Calculated properties

O12Sr4TiZr3 (Im-3m) was studied in SevenNet-0+D3(BJ) (machine-learned potential), where its E_f equals -3.3 eV/atom. Within r2SCAN+D3(BJ), a sheet of TaMo3Se8 (Cm) (1 layer) is found to have an E_f of -0.7 eV/atom. In experiments on InTe (I4/mcm), the formation enthalpy is -17.2 kcal/mol (298 K). Within MACE-MPA-0 (machine-learned potential), InTe (Pnnm) is found to have an E_f of -0.3 eV/atom. Within PBE+D3(BJ), Br3CdHg3I5 (Pmm2) is found to have an E_f of -0.7 eV/atom. Al3NiSc2 (P-3m1) was studied in DFT (PBEsol), where its E_f equals -0.4 eV/atom. Within PBE+D3(BJ), a 2D sheet of 3R-MoSSe (R3m) (1L nanosheet) is found to have an E_f of -0.7 eV/atom. Within r2SCAN+D3(BJ), Ga3H2P3 (R3m) (remark: doubtful: it includes the strain energy of another functional's geometry) is found to have an E_f of -0.3 eV/atom. A sheet of Bi2SSeTe (R3m) (1 layer) was studied in PBE+D3(BJ), where its E_f equals -0.3 eV/atom.